Calculated properties

| Crystal | Symmetry | System | Theory | Remark | Result |
|---|---|---|---|---|---|
| L12 Pt3Ag | Pm-3m | Rh substituting for Ag, 1 in 8 | r²SCAN | - | energy of substitution -0.16 eV |
| FrRb2Br3(10-10) surface | P-3m1, no. 164 | 8.6 Å thin film | r²SCAN | - | E_surf 0.30 J/m^2 |
| MgYAl4 | Immm, no. 71 | - | PET-OMAD-S (machine-learned potential) | - | minimum optical phonon frequency ω_min at the Γ point (imaginary modes negative) 34.40 cm^-1 |
| IrPt | P4/nmm, no. 129 | neutral platinum monovacancy, in the platinum-rich limit, using a cell of 32 atoms | MS-PBEl | doubtful: it includes the strain energy of another functional's geometry | energy of formation 1.54 eV |
| In4GaAsSb4 | R3m | (11-20) surface, 6.7 Å film | GGA-PBEsol | - | ionisation energy 4.67 eV |
| TaFeTe2 | P3m1 | - | HSEsol | - | total magnetic moment per atom 0.25 Bohr magnetons per atom |
| CoCuO3 | R-3, no. 148 | rhodium replacing cobalt, 1/8 substitution | r²SCAN | - | density of states within about 0.4 eV of the Fermi energy 0.412 states/eV per atom; spin polarization near the Fermi level -47.01 %; largest local magnetic moment (spin contribution) 0.836 Bohr magnetons |
| Mg6SSe5 | C2/m, no. 12 | antimony replacing sulfur, 1/4 substitution | HLE17 | - | total spin magnetic moment of the cell 1.018 Bohr magnetons; largest local magnetic moment (spin contribution) 0.293 Bohr magnetons |